{"compound": "TiMoTe4", "space_group": "P-3m1", "system": "Bi substituting for Te (site 1 of 4), 1 in 24", "method": "r2SCAN-L", "density of states within about 0.4 eV of the Fermi level [states/eV per atom]": 0.426}
{"compound": "monoclinic TaMo₄Si₃", "space_group": "C2/c", "system": "neutral vacancy on the Si sublattice (V_Si) (next to 8 Mo and 2 Ta), 32 atoms per supercell, pure elements as reference", "method": "PET-OMat-S (machine-learned potential)", "formation energy [eV]": 3.23}